[r2SCAN on r2SCAN+rVV10 geometries] bare Ge(100), with buckled dimers (p(2×2)), N atom (bonded to 2 C and Ti; one of 2 alike) of intact adsorbed Ti(NMe2)4, coverage 0.78 per nm² (remark: less sure, as electrons probably drifted into a level that the hole pulls down): Bader charge of N (with the core hole, counting its charge) = -1.18 e, adsorbate's gain of Bader electrons with the core hole (which overstates the charge transfer) = 0.45
[r2SCAN] wurtzite AlN, Si-Y pair (SiAl–YAl), charge state +1: Bader charge of N (one atom 1.2 Å from the defect's centre) = -2.28 e, Bader charge of N (one atom 2.3 Å from the defect's centre) = -2.38 e, Bader charge of N (one atom 2.4 Å from the defect's centre) = -2.38 e, Bader charge of N (mean over 2 atoms 2.7 Å from the defect's centre) = -2.28 e, Bader charge of N (one atom 3.2 Å from the defect's centre) = -2.38 e, Bader charge of N (one atom 3.3 Å from the defect's centre) = -2.39 e
[r2SCAN on r2SCAN+rVV10 geometries] (NH2 + H)/Si(100)-(2×1) (one pair per dimer, all NH2 on one side of the row), surface N atom (bonded to 2 H and Si, and to Si of the adsorbate; level with the adsorbate-free surface's top heavy atom) beside intact adsorbed SiCl4, adsorbed at an areal density of 0.85/nm²: Bader charge of N (ground state) = -1.69 e, Bader charge of N (with the core hole, counting its charge) = -1.50 e
[r2SCAN] β-N4Si3, Ta at the Si position (TaSi), charge -1, atom: N with 2 Si at 1.66 to 1.69 Å and 1 Ta at 1.95 Å, 1.9 Å from the defect (remark: the ground state's spin is unsure): Bader charge of N (ground state) = -2.13 e, change in the Bader charge of N (from the perfect crystal) = 0.18 e
[r2SCAN on r2SCAN+rVV10 geometries] F-covered anatase TiO2(101) surface with 5.2 nm⁻² terminal and 5.2 nm⁻² bridging F, N atom (bonded to 2 C, and to Ti of the surface) of intact adsorbed pyridine, adsorbed at an areal density of 0.86/nm²: Bader charge of N (ground state) = -1.33 e, Bader charge of N (with the core hole, counting its charge) = -1.21 e, adsorbate's gain of Bader electrons with the core hole (which overstates the charge transfer) = 0.21
[r2SCAN on r2SCAN+rVV10 geometries] bare Cu(111) surface, N atom (bonded to 2 C and Ge; N-C 1.44 to 1.45 Å, N-Ge 1.82 Å; one of 2 alike) of intact adsorbed Ge(NMe2)4, adsorbed at an areal density of 1.14/nm²: Bader charge of N (ground state) = -1.35 e
[r2SCAN on r2SCAN+rVV10 geometries] OH-terminated m-ZrO2(-111) (4.5 bridging OH nm⁻²), N atom (bonded to 2 C and Ti, and to Zr of the surface; N-C 1.47 Å, N-Ti 2.05 Å, N-surface Zr 2.38 Å) of intact adsorbed Ti(NMe2)4, adsorbed at an areal density of 0.75/nm² (remark: a bond of the surface opens): Bader charge of N (ground state) = -1.29 e, Bader charge of N (with the core hole, counting its charge) = -1.22 e, adsorbate's gain of Bader electrons with the core hole (which overstates the charge transfer) = 0.18
[r2SCAN on r2SCAN+rVV10 geometries] (0001)-oriented hexagonal La2O3 with a hydroxylated surface carrying 10.0 OH sites per nm², N atom (in C6H17N2OZr; bonded to 2 C and Zr; one of 2 alike) of the adsorbed product of the step O-Zr(NEtMe)3* + H2O → O-Zr(NEtMe)2(OH)* + HNEtMe (earlier: Zr(NEtMe)4 binds at O-H and loses NEtMe as HNEtMe), adsorbed at an areal density of 0.83/nm² (remark: one of several forms of this termination; the surface is metastable, as it has a lower form; the product may have lower forms; a little less sure, as it converged slowly): Bader charge of N (with the core hole, counting its charge) = -1.21 e, adsorbate's gain of Bader electrons with the core hole (which overstates the charge transfer) = 0.19
[r2SCAN] zinc blende InP (space group F-43m), N-S pair (NP–SP), charge +1, atom: N with 4 In at 2.22 to 2.27 Å, part of the defect: Bader charge of N (ground state) = -1.26 e
[r2SCAN] α-GaN, Be-S pair (BeGa–SN), charge state 0: Bader charge of N (one atom 4.3 Å from the defect's centre) = -1.61 e
[r2SCAN on r2SCAN+rVV10 geometries] hydroxylated monoclinic HfO2(-111) surface (2.3 terminal OH/nm², 2.3 bridging OH/nm²), N atom (bonded to 2 C and Si) of intact adsorbed SiH2(NMe2)2, adsorbed at an areal density of 0.76/nm² (remark: a bond of the surface opens): Bader charge of N (ground state) = -1.55 e, Bader charge of N (with the core hole, counting its charge) = -1.32 e, adsorbate's gain of Bader electrons with the core hole (which overstates the charge transfer) = 0.17
[r2SCAN on r2SCAN+rVV10 geometries] bare Pt(111) surface, N atom (in C6H18N3Si; bonded to 2 C and Si) of reacted SiH(NMe2)3 (split into C6H18N3Si (on Pt) and H (on Pt)), adsorbed at an areal density of 0.94/nm² (remark: other products may be lower): Bader charge of N (ground state) = -1.56 e
[r2SCAN on r2SCAN+rVV10 geometries] bare, unpassivated (001) surface of the C54 polymorph of TiSi2, N atom (in C9H17N2Zr; bonded to 2 C and Zr) of reacted ZrCp(NMe2)3 (split into C9H17N2Zr (on Si and Ti) and C2H6N (on Ti)), adsorbed at an areal density of 0.64/nm² (remark: the thin slab distorts; the surface is metastable, as it has a lower form; other products may be lower): Bader charge of N (ground state) = -1.21 e, Bader charge of N (with the core hole, counting its charge) = -1.18 e, adsorbate's gain of Bader electrons with the core hole (which overstates the charge transfer) = 0.68